Formula	Symmetry	Method	Volume [Å³/atom]
CaYAgS₃	P2₁/m	MACE-MPA-0 (machine-learned potential)	22.6
CuIrS₂	C2/m	r2SCAN	16.7
PdCu₂Si	Fmmm	PET-OMat-S (machine-learned potential)	12.9
CaMnCl₆	C2	rVV10	25.6